DFT results

Cd2HgZn2S5 (Cm)
functional: Stillinger-Weber (force field)
S-wave velocity of the polycrystalline material: 2.440 km/s
Debye characteristic temperature from elastic data: 286.6 K

Hf₂IrSi₂ (P4/mbm)
functional: DFT-PBEsol
remark: without LO-TO splitting
ω_max(Γ): 470 1/cm

Ga₆PdRu₅ (001) (Immm), 12.7 Å thick
functional: DFT-PBEsol
specific surface energy: 2.00 J m-2

Cd7Se5Te2 (I-4m2), neutral Cd vacancy (site 4 of 4), 28-atom cell, from the pure elements
functional: DFT-HSE06
remark: doubtful: it includes the strain energy of another functional's geometry
ΔEf: 2.62 eV